Simulation summary

We ran HSE06 on Ba3Ca in P-6m2 and found that its theoretical energy gap is 0.0 eV.
We ran CAM-B3LYP on hexagonal CaNaP in P-62m and found that its theoretical energy gap is 4.9 eV.
When Mg2HfO4 in C2/m is calculated with PBEsol, the theoretical energy gap is 3.8 eV.
When trigonal ordered Si0.5Ge0.5 in P-3m1 is calculated with LAK, the theoretical energy gap is 0.7 eV. In experiments on Si0.5Ge0.5 (alloy, amorphous), the optical gap is 1.45 eV (film, hydrogenated a-Si,Ge:H, about 50 at.% Ge, glow discharge, Tauc plot).